## Lu2Sc2C3 in I213, temperature: 600, carriers: holes, doping: 19
DFT-r2SCAN results
hole mobility μh at 600 K along the second-highest-mobility axis (AMSET): 82 cm² V⁻¹ s⁻¹
POP share of the total hole scattering rate at 600 K (pure crystal): 97 %
Fröhlich scattering rate for holes in the pristine material at 600 K: 66.8 per ps
AMSET-calculated mobility at 600 K for a hole concentration of 10¹⁹ cm⁻³: 76 cm² V⁻¹ s⁻¹
p-type conductivity at p = 10¹⁹ cm⁻³ and 600 K (AMSET): 121 S/cm
p-type PF_max (AMSET, best axis, 600 K): 24.4 μW/(cm K²)

## yttrium gold antimonide Y3Au3Sb4 in #220, temperature: 600, carriers: holes, doping: 19
DFT-r2SCAN results
hole mobility μh at 600 K along the second-highest-mobility axis (AMSET): 22 cm² V⁻¹ s⁻¹
POP share of the total hole scattering rate at 600 K (pure crystal): 91 %
Fröhlich scattering rate for holes in the pristine material at 600 K: 43.3 per ps
AMSET-calculated mobility at 600 K for a hole concentration of 10¹⁹ cm⁻³: 19 cm² V⁻¹ s⁻¹
p-type conductivity at p = 10¹⁹ cm⁻³ and 600 K (AMSET): 31 S/cm
p-type PF_max (AMSET, best axis, 600 K): 56.8 μW/(cm K²)